Calculated properties

vacuum-separated Hf0.5Zr0.5O2 (001) slab containing 8 cation planes and constructed from the non-centrosymmetric orthorhombic structure (space group Pca2_1), 2 O removed per 26 Å² on each side and 2 F added for each one removed, polar axis along [001], Hf and Zr on alternating planes, faces identified by the as-cut polarization
functional: r²SCAN+rVV10
remark: not checked against measurements; the film left that phase as it relaxed, and what it became depends on the search
bond length averaged over cation layer 7 counting inward from the face toward which the polarization points: 2.121 Å
bond length averaged over cation layer 8 counting inward from the face toward which the polarization points: 2.086 Å